Within r2SCAN, interstitial hydrogen near the SiO2/Si(110) heterointerface (0.0 Å into Si from interface 2, 1 O bond(s) at q = +1, 1 Si bond(s) at q = -1) (remark: one site in one model; a metastable level in HSE06; the same calculation in HSE06 missed its lab check) is found to have an energy of the 0/-1 charge transition level above the valence-band maximum of silicon of 0.35 eV.